Task: estimate the DFT-PBE result for the (11-20) surface of CuPt-ordered Ga2AsSb (space group R3m) (6.4 Å film).
Answer: average nearest-neighbor distance ⟨d_NN⟩ 2.539 Å, slab thickness between the outermost nuclei 4.937 Å and minimum nearest-neighbour distance 2.471 Å

Q: What does DFT-PBEsol give for the (110) surface of MgWO4 (space group I41/amd) (9.5 Å film)?
A: The average nearest-neighbor distance ⟨d_NN⟩ is 1.836 Å, the slab thickness between the outermost nuclei is 9.007 Å and the minimum nearest-neighbour distance is 1.792 Å.

Task: estimate the DFT-PBEsol result for a (0001)-oriented hexagonal WRu3 surface (space group P6_3/mmc) (t_film = 4.3 Å).
Answer: average nearest-neighbor distance ⟨d_NN⟩ 2.507 Å, slab thickness between the outermost nuclei 2.018 Å and minimum nearest-neighbour distance 2.507 Å

Task: estimate the DFT-PBEsol result for a (11-20)-oriented trigonal Si2CGe surface (space group P3m1) (t_film = 3.4 Å).
Answer: average nearest-neighbor distance ⟨d_NN⟩ 1.921 Å, slab thickness between the outermost nuclei 2.862 Å and minimum nearest-neighbour distance 1.768 Å

Task: estimate the PBE+D3(BJ) result for an atomically thin sheet of monoclinic SnPt3S2Se6 (space group P2/m) (N = 2 layers).
Answer: average nearest-neighbor distance ⟨d_NN⟩ 2.482 Å, thickness d from the bottommost to the topmost atom 8.476 Å and mean spacing of neighbouring layers 5.295 Å

Task: estimate the DFT (LDA) result for a (010)-oriented orthorhombic WP2 surface (space group Cmc2_1) (t_film = 11.1 Å).
Answer: average nearest-neighbor distance ⟨d_NN⟩ 2.267 Å, slab thickness between the outermost nuclei 10.10 Å and minimum nearest-neighbour distance 2.140 Å

Q: What does DFT-PBEsol give for the (10-10) surface of NiAs-type MoN (space group P63/mmc) (10.0 Å film)?
A: The average nearest-neighbor distance ⟨d_NN⟩ is 2.110 Å, the slab thickness between the outermost nuclei is 8.790 Å and the minimum nearest-neighbour distance is 2.088 Å.

Task: estimate the DFT-PBE result for a (110)-oriented orthorhombic W2MoSi6 surface (space group Fmmm) (t_film = 3.9 Å).
Answer: average nearest-neighbor distance ⟨d_NN⟩ 2.389 Å, slab thickness between the outermost nuclei 3.909 Å and minimum nearest-neighbour distance 2.330 Å